Simulation summary

crystal & space group & system & theory & remark & result & expt. \\
\hline
CsCl-type IrAl & - & neutral interstitial nitrogen (N$_{\mathrm{i}}$), supercell size: 32 atoms & DFT-LDA & - & maximum host-atom displacement Δr$_{max}$ 0.354 Å & - \\
Zn$_{5}$S$_{3}$SeTe & Imm2 & (010) face, slab thickness = 3.9 Å & DFT (PBEsol) & - & surface energy σ 0.35 J/m^2 & - \\
GaAlPSb & R3m & neutral Al-on-P antisite, 28-atom cell & DFT (PBEsol) & - & average outward displacement of the defect's nearest neighbors 0.068 Å; maximum host-atom displacement Δr$_{max}$ 0.141 Å & - \\
InAlSb$_{2}$ & R3m & (11$\bar{2}$0) face, slab thickness = 6.7 Å & DFT (PBE) & - & conduction band minimum below the vacuum level 4.51 eV & - \\
TaTi$_{3}$ & Fm$\bar{3}$m & - & DFT-LDA & doubtful: the cell and its end members may not have kept one structure & ΔE$_{mix}$ vs. Im$\bar{3}$m Ta and Im$\bar{3}$m Ti 5.306 meV/atom & - \\
Al$_{3}$PAsSb & Cm & neutral aluminum antisite on the antimony site (Al$_{\mathrm{Sb}}$), supercell size: 54 atoms, reference: pure elements & RPBE+D3 & doubtful: it includes the strain energy of another functional's geometry & ΔE$_{f}$ 2.25 eV & - \\
Al3As2Sb & P3m1 & - & DFT (r2SCAN) & - & unit-cell parameter a 4.131 Å; unit-cell edge length c 10.14 Å & - \\
AgCuAl2 & P2/m & Ge substituting for Al (next to 2 Ag, 6 Al and 4 Cu), under +2.4% of biaxial strain in the (001) plane (on the ordered crystal's own axes), 6.25% Ge & DFT (r2SCAN) & - & N(E) within ~0.4 eV of E$_{F}$ 0.307 states/eV per atom & - \\
GeBiSb$_{3}$Te$_{7}$ & P3m1 & neutral bismuth antisite on the tellurium site (Bi$_{\mathrm{Te}}$) (site 6 of 7), supercell size: 36 atoms & DFT-LDA & - & calculated E$_{LUMO}$ − E$_{HOMO}$ 0.000 eV & - \\
VSnTe$_{4}$ & P2/m & neutral tin vacancy (Vac$_{\mathrm{Sn}}$), supercell size: 24 atoms, reference: pure elements & r2SCAN+rVV10 & doubtful: it includes the strain energy of another functional's geometry & ΔE$_{f}$ 1.36 eV & - \\
AgAl$_{5}$ & P2/m & (001) face, slab thickness = 13.9 Å & DFT (r2SCAN) & - & work function φ 4.10 eV & - \\
Pd & - & (111) face, slab thickness = 6.7 Å & PW91 & doubtful: it includes the strain energy of another functional's geometry & surface energy σ 1.23 J/m^2 & Pd (fcc, Fm-3m): mean surface energy 2.1 J/m² \\